Computed values

Task: estimate the PET-MAD-S 1.6 (machine-learned potential) result for GaAl6P4As3 (R3m).
Answer: frequency of the lowest Γ-point optical mode (negative values denote imaginary frequencies) 45.23 cm^-1

Q: What does MACE-MPA-0 (machine-learned potential) give for LaPd2GeSb (P4/nmm)?
A: The frequency of the lowest Γ-point optical mode (negative values denote imaginary frequencies) is 37.01 cm^-1.

Q: What does PET-OMat-S+D3(BJ) (machine-learned potential) give for C₉H₅N (P1̄, triclinic) (P = 0.5 GPa)?
A: The frequency of the lowest Γ-point optical mode (negative values denote imaginary frequencies) is 48.92 cm^-1.

Q: What does DFT-LDA give for HfFe₅ (F4̄3m, cubic)?
A: The frequency of the lowest Γ-point optical mode (negative values denote imaginary frequencies) is 161.5 cm^-1.

Q: What does SevenNet-0 (machine-learned potential) give for Sr₃HfTiO₇ (I4mm, tetragonal)?
A: The frequency of the lowest Γ-point optical mode (negative values denote imaginary frequencies) is -183.2 cm^-1.

Q: What does HSE06 hybrid DFT give for Y₃AuIn₅ (P6̄2m, hexagonal)?
A: The frequency of the lowest Γ-point optical mode (negative values denote imaginary frequencies) is 62.02 cm^-1.

Q: What does DFT (PBEsol) give for Pt₄In₃Al (I4/mmm, tetragonal)?
A: The frequency of the lowest Γ-point optical mode (negative values denote imaginary frequencies) is 29.76 cm^-1.

Q: What does MACE-MPA-0 (machine-learned potential) give for CuAs2PtO6 (R3)?
A: The frequency of the lowest Γ-point optical mode (negative values denote imaginary frequencies) is 63.42 cm^-1.

Q: What does SevenNet-l3i5 (machine-learned potential) give for ZnBeSeTe (P3m1, trigonal)?
A: The frequency of the lowest Γ-point optical mode (negative values denote imaginary frequencies) is 30.62 cm^-1.

Task: estimate the MEAM (force field) result for Cr6CoNi (P-6m2).
Answer: frequency of the lowest Γ-point optical mode (negative values denote imaginary frequencies) 35.30 cm^-1

Q: What does rVV10 give for C₆H₁₃ClN₂ (Cmc2₁, orthorhombic) (P = 1 GPa)?
A: The frequency of the lowest Γ-point optical mode (negative values denote imaginary frequencies) is 56.24 cm^-1.

Q: What does PET-MAD-S 1.6 (machine-learned potential) give for Ga₂AlN₂P (Imm2, orthorhombic)?
A: The frequency of the lowest Γ-point optical mode (negative values denote imaginary frequencies) is 162.9 cm^-1.

Q: What does MACE-MPA-0 (machine-learned potential) give for WIr2Co (Amm2)?
A: The frequency of the lowest Γ-point optical mode (negative values denote imaginary frequencies) is 96.80 cm^-1.

Task: estimate the DFT (PBEsol) result for HfCo₇ (P6̄m2, hexagonal).
Answer: frequency of the lowest Γ-point optical mode (negative values denote imaginary frequencies) 87.64 cm^-1

Task: estimate the DFT (PBEsol) result for HfMoNb (I4mm).
Answer: frequency of the lowest Γ-point optical mode (negative values denote imaginary frequencies) 122.4 cm^-1

Q: What does MACE-MPA-0 (machine-learned potential) give for PbGe3O8 (C2/m)?
A: The frequency of the lowest Γ-point optical mode (negative values denote imaginary frequencies) is 90.33 cm^-1.

Q: What does HSE06+D3(BJ) give for C₄H₃Cl₂NS (P2₁/c, monoclinic) (P = 6 GPa)?
A: The frequency of the lowest Γ-point optical mode (negative values denote imaginary frequencies) is 28.53 cm^-1.

Q: What does DFT (PBEsol) give for B₄AlP₃As₂ (Imm2, orthorhombic)?
A: The frequency of the lowest Γ-point optical mode (negative values denote imaginary frequencies) is 126.0 cm^-1.

Task: estimate the PET-OMat-S (machine-learned potential) result for K₃NbSe₂Te₂ (Fmm2, orthorhombic).
Answer: frequency of the lowest Γ-point optical mode (negative values denote imaginary frequencies) 41.19 cm^-1

Q: What does PET-OMat-S (machine-learned potential) give for Al4Ru5 (I4/mmm)?
A: The frequency of the lowest Γ-point optical mode (negative values denote imaginary frequencies) is 46.64 cm^-1.

Task: estimate the rev-vdW-DF2 result for Pb₅Sn₃ (P4/mmm, tetragonal).
Answer: frequency of the lowest Γ-point optical mode (negative values denote imaginary frequencies) 20.15 cm^-1

Q: What does PET-OMat-S (machine-learned potential) give for In₂Ga₃Al₂As₇ (R3m, rhombohedral)?
A: The frequency of the lowest Γ-point optical mode (negative values denote imaginary frequencies) is 28.72 cm^-1.

Q: What does PET-MAD-S 1.6 (machine-learned potential) give for Pd3Ga2 (P-3m1)?
A: The frequency of the lowest Γ-point optical mode (negative values denote imaginary frequencies) is 97.12 cm^-1.

Q: What does DFT (PBEsol) give for Cs₃TeO₄F (I4/mcm, tetragonal)?
A: The frequency of the lowest Γ-point optical mode (negative values denote imaginary frequencies) is 26.27 cm^-1.

Task: estimate the rVV10 result for CBr4N2S3 (Pna21).
Answer: frequency of the lowest Γ-point optical mode (negative values denote imaginary frequencies) 29.26 cm^-1

Q: What does SevenNet-0 (machine-learned potential) give for SnSO₃ (P2₁/m, monoclinic)?
A: The frequency of the lowest Γ-point optical mode (negative values denote imaginary frequencies) is 54.68 cm^-1.

Task: estimate the PET-OMAD-S (machine-learned potential) result for AuSnSb (F4̄3m, cubic).
Answer: frequency of the lowest Γ-point optical mode (negative values denote imaginary frequencies) 91.69 cm^-1

Task: estimate the PET-OMat-S (machine-learned potential) result for TiRuAs (P6̄2m, hexagonal).
Answer: frequency of the lowest Γ-point optical mode (negative values denote imaginary frequencies) -31.80 cm^-1

Q: What does DFT (PBEsol) give for Mn₃Ru₄Zn (R3̄m, rhombohedral)?
A: The frequency of the lowest Γ-point optical mode (negative values denote imaginary frequencies) is 119.6 cm^-1.

Task: estimate the r2SCAN meta-GGA result for Hg₂PoTe (P4/mmm, tetragonal) (+3% [110] uniaxial strain).
Answer: frequency of the lowest Γ-point optical mode (negative values denote imaginary frequencies) 10.94 cm^-1

Q: What does SevenNet-0 (machine-learned potential) give for InAl₃O₆ (C2/m, monoclinic)?
A: The frequency of the lowest Γ-point optical mode (negative values denote imaginary frequencies) is 115.7 cm^-1.

Q: What does r2SCAN meta-GGA give for CsRbCd2Bi2 (P4mm)?
A: The frequency of the lowest Γ-point optical mode (negative values denote imaginary frequencies) is 11.88 cm^-1.